[DFT (r2SCAN)] Ca₅Ga₂N₄ (Cmce, No. 64): computed band-gap energy = 0.00 eV
[hybrid DFT (HSE06)] SrCaHf₂O₆ (Pmn2₁, No. 31): computed band-gap energy = 6.04 eV
[hybrid DFT (HSE06)] Sc₆RuSe₂ (P6̄2m, No. 189), at 12 GPa: computed band-gap energy = 0.00 eV
[M05] BaB₂O₃F₂ (P31m, No. 157), constrained to the PbB₂O₃F₂ lattice: computed band-gap energy = 10.93 eV
[rVV10] half-Heusler VCoSb, spin arrangement: tetrahedral: computed band-gap energy = 0.00 eV
[hybrid DFT (HSE06)] Pb3Mg5S8 (P3m1): computed band-gap energy = 1.76 eV
[WC] Nb₃Si₂ (P4/mbm, No. 127), biaxially strained by +1.6% in the (100) plane: computed band-gap energy = 0.00 eV
[hybrid DFT (HSE06)] BaTiS₄ (C2/c, No. 15): computed band-gap energy = 2.34 eV
[DFT-PBEsol] CeInOSe₂ (P4/nmm, No. 129): computed band-gap energy = 0.00 eV
[mBEEF] IrAl₈ (I4/mmm, No. 139): computed band-gap energy = 0.00 eV
[hybrid DFT (HSE06)] IrO₃ (R3̄c, No. 167): computed band-gap energy = 0.00 eV
[GW (G₀W₀@r2SCAN)] Mo₂SSeTe₂ (P3m1, No. 156): computed band-gap energy = 0.54 eV
[DFT-PBEsol] NaLiRaSnSe₄ (I4̄, No. 82): computed band-gap energy = 1.86 eV
[B3LYP] Bi₇PS₁₂ (Pm, No. 6): computed band-gap energy = 1.86 eV
[DFT-PBEsol] Cs2Ca2PAs (Pmma): computed band-gap energy = 1.58 eV
[hybrid DFT (HSE06)] Hf₂Zr₂NbN₅ (R3̄m, No. 166): computed band-gap energy = 0.00 eV